First-principles data

With r2SCAN meta-GGA, we obtain for Tl-doped Ge (Fd-3m, 3.4×10²⁰ cm⁻³, 0.781 at.% substitutional Tl) (periodic array of neutral dopants, at the undoped r2SCAN lattice, no spin-orbit coupling, conduction band edge taken at L) (remark: the same calculation in HSE06 missed its lab check) a shift of the absorption edge to higher energy in the dopant-free host with the same number of holes in jellium of 0.425 eV, a hole optical effective mass (undoped host, same hole concentration, jellium background) of 0.267 m0 and an unscreened intraband plasma energy ħω_p of the undoped host cell charged with an equal number of holes in jellium of 1.33 eV.
With TASK on r2SCAN geometries, we obtain for GaN (P63mc) with Sn on 1.39% of the Ga sites (6.1×10²⁰ cm⁻³) (periodic array of neutral dopants, at the undoped r2SCAN lattice, no spin-orbit coupling) (remark: the same calculation in HSE06 missed its lab check) a ΔEBM (pristine host, rigid-band model, equal electron density) of 1.070 eV, an optical mass m_opt of the unperturbed host bands filled to the same electron concentration of 0.363 m0 and an unscreened plasmon energy of the undoped host at matched electron density in the rigid-band approximation (RBA) of 1.52 eV.
With LAK on r2SCAN geometries, we obtain for tetragonal SnO2 (P42/mnm) doped with 5.7×10²⁰ cm⁻³ Cl (1.04% of the O sites) (periodic array of neutral dopants, at the undoped r2SCAN lattice, site symmetry mm2, no spin-orbit coupling) (remark: the same calculation in HSE06 missed its lab check; another form is close in energy, and other methods may prefer it) a ΔEBM (pristine host, rigid-band model, equal electron density) of 0.990 eV, an optical mass m_opt of the unperturbed host bands filled to the same electron concentration of 0.350 m0 and an unscreened plasmon energy of the undoped host at matched electron density in the rigid-band approximation (RBA) of 1.50 eV.
Calculations on tin-doped InAs (F-43m) with a dopant concentration of 2.8×10²⁰ atoms/cm³ (1.56% of the indium replaced) (periodic array of neutral dopants, at the undoped r2SCAN+rVV10 lattice, no spin-orbit coupling) with r2SCAN meta-GGA (remark: the same calculation in HSE06 missed its lab check) yield a ΔEBM (pristine host, rigid-band model, equal electron density) of 1.291 eV, an optical mass m_opt of the unperturbed host bands filled to the same electron concentration of 0.233 m0 and an unscreened plasmon energy of the undoped host at matched electron density in the rigid-band approximation (RBA) of 1.28 eV.
Calculations on InAs (F-43m) with 6.25% of the In atoms replaced by Si (1.1×10²¹ cm⁻³) (periodic array of neutral dopants, at the undoped r2SCAN+rVV10 lattice, no spin-orbit coupling) with r2SCAN meta-GGA (remark: the same calculation in HSE06 missed its lab check) yield a ΔEBM (pristine host, rigid-band model, equal electron density) of 1.569 eV, an optical mass m_opt of the unperturbed host bands filled to the same electron concentration of 0.256 m0 and an unscreened plasmon energy of the undoped host at matched electron density in the rigid-band approximation (RBA) of 2.45 eV.
With HSE06 on r2SCAN geometries, we obtain for Tl-doped Ge (Fd-3m, 6.8×10²⁰ cm⁻³, 1.56 at.% substitutional Tl) (periodic array of neutral dopants, at the undoped r2SCAN lattice, no spin-orbit coupling, conduction band edge taken at L) (remark: this method missed its lab check) a shift of the absorption edge to higher energy in the dopant-free host with the same number of holes in jellium of 0.588 eV, a hole optical effective mass (undoped host, same hole concentration, jellium background) of 0.289 m0 and an unscreened intraband plasma energy ħω_p of the undoped host cell charged with an equal number of holes in jellium of 1.80 eV.
With r2SCAN meta-GGA, we obtain for selenium-doped InAs (F-43m) with a dopant concentration of 6.6×10²⁰ atoms/cm³ (3.7% of the arsenic replaced) (periodic array of neutral dopants, at the undoped r2SCAN+rVV10 lattice, no spin-orbit coupling) (remark: the same calculation in HSE06 missed its lab check) a ΔEBM (pristine host, rigid-band model, equal electron density) of 1.449 eV, an optical mass m_opt of the unperturbed host bands filled to the same electron concentration of 0.239 m0 and an unscreened plasmon energy of the undoped host at matched electron density in the rigid-band approximation (RBA) of 1.95 eV.
With TASK on r2SCAN geometries, we obtain for P63mc GaN containing 2.7×10²¹ cm⁻³ of Be_Ga substitutional defects (6.25% of Ga sites) (periodic array of neutral dopants, at the undoped r2SCAN lattice, no spin-orbit coupling) (remark: the same calculation in HSE06 missed its lab check) a Burstein–Moss shift of the undoped host at the same hole concentration in the rigid-band approximation of 0.491 eV, an optical m* (undoped host, RBA, same hole density p) of 1.38 m0 and an unscreened plasma frequency ħω_p (rigid-band model of the undoped host, same hole density) of 1.65 eV.
Calculations on carbon-doped InP (F-43m) with a dopant concentration of 3.1×10²⁰ atoms/cm³ (1.56% of the phosphorus replaced) (periodic array of neutral dopants, at the undoped r2SCAN+rVV10 lattice, no spin-orbit coupling) with r2SCAN meta-GGA (remark: the same calculation in HSE06 missed its lab check) yield an upward shift of the absorption onset energy of 0.153 eV, an optical m* for p-type carriers of 0.505 m0 and an unscreened plasma frequency of 0.914 eV.
With TASK on r2SCAN geometries, we obtain for beryllium-doped InAs (F-43m) with a dopant concentration of 6.6×10²⁰ atoms/cm³ (3.7% of the indium replaced) (periodic array of neutral dopants, at the undoped r2SCAN+rVV10 lattice, no spin-orbit coupling) (remark: the same calculation in HSE06 missed its lab check) an upward shift of the absorption onset energy of 0.436 eV, an optical m* for p-type carriers of 0.478 m0 and an unscreened plasma frequency of 1.38 eV.
With LAK on r2SCAN geometries, we obtain for Bi-doped Ge (Fd-3m, 8.1×10²⁰ cm⁻³, 1.85 at.% substitutional Bi) (periodic array of neutral dopants, at the undoped r2SCAN lattice, no spin-orbit coupling, conduction band edge taken at L) (remark: the same calculation in HSE06 missed its lab check) a ΔEBM (pristine host, rigid-band model, equal electron density) of 0.397 eV, an optical mass m_opt of the unperturbed host bands filled to the same electron concentration of 0.188 m0 and an unscreened plasmon energy of the undoped host at matched electron density in the rigid-band approximation (RBA) of 2.44 eV.
With r2SCAN meta-GGA, we obtain for Ge-doped InGaZnO4 (R3m, 6.25% of Zn sites, 7.7×10²⁰ cm⁻³) (crystal with Ga and Zn in separate layers, periodic array of neutral dopants, at the undoped r2SCAN lattice, no spin-orbit coupling) (remark: the same calculation in HSE06 missed its lab check) a ΔEBM (pristine host, rigid-band model, equal electron density) of 1.439 eV, an optical mass m_opt of the unperturbed host bands filled to the same electron concentration of 0.498 m0 and an unscreened plasmon energy of the undoped host at matched electron density in the rigid-band approximation (RBA) of 2.06 eV.
Calculations on carbon-doped InAs (F-43m) with a dopant concentration of 2.8×10²⁰ atoms/cm³ (1.56% of the arsenic replaced) (periodic array of neutral dopants, at the undoped r2SCAN+rVV10 lattice, no spin-orbit coupling) with r2SCAN meta-GGA (remark: the same calculation in HSE06 missed its lab check) yield an upward shift of the absorption onset energy of 0.200 eV, an optical m* for p-type carriers of 0.477 m0 and an unscreened plasma frequency of 0.896 eV.
Calculations on GaAs (F-43m) with Si on 3.12% of the Ga sites (6.9×10²⁰ cm⁻³) (periodic array of neutral dopants, at the undoped r2SCAN lattice, no spin-orbit coupling) with LAK on r2SCAN geometries (remark: the same calculation in HSE06 missed its lab check; the sampled k-points may miss some valleys) yield an upward shift of the absorption onset energy (pristine host, same electron density, uniform neutralising background) of 0.636 eV, an optical mass of the pristine host at the same free-electron density with compensating jellium of 0.211 m0 and an unscreened plasma energy ħω_p of the undoped host at the same electron density in jellium of 2.12 eV.
With TASK on r2SCAN geometries, we obtain for sulfur-doped InP (F-43m) with a dopant concentration of 6.1×10²⁰ atoms/cm³ (3.12% of the phosphorus replaced) (periodic array of neutral dopants, at the undoped r2SCAN+rVV10 lattice, no spin-orbit coupling) (remark: the same calculation in HSE06 missed its lab check; the sampled k-points may miss some valleys) an upward shift of the absorption onset energy (pristine host, same electron density, uniform neutralising background) of 0.792 eV, an optical mass of the pristine host at the same free-electron density with compensating jellium of 0.281 m0 and an unscreened plasma energy ħω_p of the undoped host at the same electron density in jellium of 1.73 eV.
With r2SCAN meta-GGA, we obtain for Ge (Fd-3m) with Te on 1.56% of the Ge sites (6.8×10²⁰ cm⁻³) (periodic array of neutral dopants, at the undoped r2SCAN lattice, no spin-orbit coupling, conduction band edge taken at L) (remark: the same calculation in HSE06 missed its lab check) a ΔEBM (pristine host, rigid-band model, equal electron density) of 0.639 eV, an optical mass m_opt of the unperturbed host bands filled to the same electron concentration of 0.202 m0 and an unscreened plasmon energy of the undoped host at matched electron density in the rigid-band approximation (RBA) of 3.05 eV.
Calculations on ZnO (P63mc) with Ti on 6.25% of the Zn sites (2.6×10²¹ cm⁻³) (periodic array of neutral dopants, at the undoped r2SCAN lattice, no spin-orbit coupling) with LAK on r2SCAN geometries (remark: the same calculation in HSE06 missed its lab check; dopant states pin the Fermi level, so the carrier count is an estimate) yield a ΔEBM (pristine host, rigid-band model, equal electron density) of 1.837 eV, an optical mass m_opt of the unperturbed host bands filled to the same electron concentration of 0.558 m0 and an unscreened plasmon energy of the undoped host at matched electron density in the rigid-band approximation (RBA) of 2.39 eV.
Calculations on InAs (F-43m) with Si on 3.7% of the In sites (6.6×10²⁰ cm⁻³) (periodic array of neutral dopants, at the undoped r2SCAN+rVV10 lattice, no spin-orbit coupling) with HSE06 on r2SCAN geometries (remark: this method missed its lab check; the sampled k-points may miss some valleys) yield an upward shift of the absorption onset energy (pristine host, same electron density, uniform neutralising background) of 1.487 eV, an optical mass of the pristine host at the same free-electron density with compensating jellium of 0.231 m0 and an unscreened plasma energy ħω_p of the undoped host at the same electron density in jellium of 1.98 eV.
Calculations on Sb-doped Ge (Fd-3m, 2.0×10²⁰ cm⁻³, 0.463 at.% substitutional Sb) (periodic array of neutral dopants, at the undoped r2SCAN lattice, no spin-orbit coupling, conduction band edge taken at L) with TASK on r2SCAN geometries (remark: the same calculation in HSE06 missed its lab check) yield a ΔEBM (pristine host, rigid-band model, equal electron density) of 0.299 eV, an optical mass m_opt of the unperturbed host bands filled to the same electron concentration of 0.140 m0 and an unscreened plasmon energy of the undoped host at matched electron density in the rigid-band approximation (RBA) of 1.41 eV.
Calculations on Br-doped SnO2 (P42/mnm, 3.12% of O sites substituted, 1.7×10²¹ cm⁻³) (periodic array of neutral dopants, at the undoped r2SCAN lattice, site symmetry m, no spin-orbit coupling) with HSE06 on r2SCAN geometries (remark: this method missed its lab check; another form is close in energy, and other methods may prefer it) yield a ΔEBM (pristine host, rigid-band model, equal electron density) of 1.856 eV, an optical mass m_opt of the unperturbed host bands filled to the same electron concentration of 0.430 m0 and an unscreened plasmon energy of the undoped host at matched electron density in the rigid-band approximation (RBA) of 2.35 eV.
With r2SCAN meta-GGA, we obtain for In2O3 (Ia-3) with Ge on 6.25% of the In sites (1.9×10²¹ cm⁻³) (periodic array of neutral dopants, site beside 6 O, at the undoped r2SCAN lattice, site symmetry -3, no spin-orbit coupling) (remark: the same calculation in HSE06 missed its lab check; another form is close in energy, and other methods may prefer it) a ΔEBM (pristine host, rigid-band model, equal electron density) of 1.716 eV, an optical mass m_opt of the unperturbed host bands filled to the same electron concentration of 0.463 m0 and an unscreened plasmon energy of the undoped host at matched electron density in the rigid-band approximation (RBA) of 2.38 eV.
With r2SCAN meta-GGA, we obtain for Si-doped InGaZnO4 (R3m, 6.25% of Ga sites, 7.7×10²⁰ cm⁻³) (crystal with Ga and Zn in separate layers, periodic array of neutral dopants, at the undoped r2SCAN lattice, no spin-orbit coupling) (remark: the same calculation in HSE06 missed its lab check) a ΔEBM (pristine host, rigid-band model, equal electron density) of 1.005 eV, an optical mass m_opt of the unperturbed host bands filled to the same electron concentration of 0.391 m0 and an unscreened plasmon energy of the undoped host at matched electron density in the rigid-band approximation (RBA) of 1.64 eV.
Calculations on silicon-doped GaAs (F-43m) with a dopant concentration of 8.1×10²⁰ atoms/cm³ (3.7% of the arsenic replaced) (periodic array of neutral dopants, at the undoped r2SCAN lattice, no spin-orbit coupling) with LAK on r2SCAN geometries (remark: the same calculation in HSE06 missed its lab check) yield a Burstein–Moss shift of the undoped host at the same hole concentration in the rigid-band approximation of 0.454 eV, an optical m* (undoped host, RBA, same hole density p) of 0.431 m0 and an unscreened plasma frequency ħω_p (rigid-band model of the undoped host, same hole density) of 1.61 eV.
Calculations on beryllium-doped InP (F-43m) with a dopant concentration of 6.1×10²⁰ atoms/cm³ (3.12% of the indium replaced) (periodic array of neutral dopants, at the undoped r2SCAN+rVV10 lattice, no spin-orbit coupling) with LAK on r2SCAN geometries (remark: the same calculation in HSE06 missed its lab check) yield a Burstein–Moss shift of the undoped host at the same hole concentration in the rigid-band approximation of 0.315 eV, an optical m* (undoped host, RBA, same hole density p) of 0.551 m0 and an unscreened plasma frequency ħω_p (rigid-band model of the undoped host, same hole density) of 1.24 eV.